First-principles data

## missing O atom with S added, near the boundary of amorphous HfO2 on amorphous In2O3, 1.0 Å deep in a-HfO2, measured from interface 1
HSE06 results
remark: one site in one model; a metastable level; its depth differs with its charge; this method missed its lab check
defect level (+4/+3) above E_V of a-In2O3: 1.62 eV
defect level (+3/+2) above E_V of a-In2O3: 0.47 eV